Calculated properties

We ran r²SCAN ΔSCF on r²SCAN+rVV10 geometries on a surface Hf atom (bonded to 6 O, and to F of the adsorbate; 1.5 Å below the adsorbate-free surface's top heavy atom; one of 2 alike) beside reacted XeF2 (split into Xe (on Hf) and 2 × F (on Hf)) on OH-terminated m-HfO2(-111) (terminal OH: 2.3 nm⁻², bridging OH: 2.3 nm⁻²) (coverage 0.76 per nm²) (remark: its lab check passed, but had no case like this; its calibration, in a metal, may not carry over; other products may be lower; less sure for a transition metal in a compound) and found that its core-level Hf 4f7/2 binding energy (from the vacuum level of the adsorbate-free surface, calibrated to one measured line) is 21.35 eV.